Calculated properties

With RPBE, we obtain for F GB diffusion in bcc W (along the Σ3(111)[11̄0] STGB) (remark: the same calculation in r2SCAN missed its lab check) a segregation energy from its most stable site in bulk W (negative if bound) of -2.59 eV.